Calculated properties

According to DFT-PBEsol, Au2Ag3Pd3In2 (Pm) has a mass per unit volume of 12.38 g cm⁻³, an average nearest-neighbor distance ⟨dNN⟩ of 2.761 angstrom, an a of 5.013 angstrom, a cell parameter along the b axis of 3.032 angstrom, a lattice parameter c of 11.26 angstrom and a β angle of the conventional unit cell of 96.88 °. At the DFT (LDA) level, ZrSn3S8 (P2/m) (remark: doubtful: it includes the strain energy of another functional's geometry) shows a formation energy per atom of -0.8 eV atom⁻¹. At the r²SCAN+rVV10 level, a 2D sheet of ZrPtSb2Br2 (Pm, monoclinic) (1L nanosheet) (remark: doubtful: the cells may differ in a second way, such as a distortion that only some of them made, so their differences needn't come from the stated change) shows a vacuum work function of 4.9 eV. At the DFT (LDA) level, the neutral Mg vacancy in MgSc (R-3m, rhombohedral) (32-site supercell) shows an average DOS within approximately ±0.4 eV of the Fermi level of 1.208 states/eV per atom.